We ran GGA-PBEsol on Cr2Co2NiPt3 (space group No. 69) (remark: doubtful) and found that its energy of mixing ΔE_mix (reference states: CrCoPt2 and CrCoNi2, both in space group P4/mmm) is 13.45 meV/atom, its Poisson's ratio ν_H in the Hill approximation is 0.247, its longitudinal sound velocity v_l (polycrystalline) is 5.438 km/s, its aggregate shear-wave velocity V_S is 3.151 km/s and its Debye temperature from elastic constants is 446.9 K.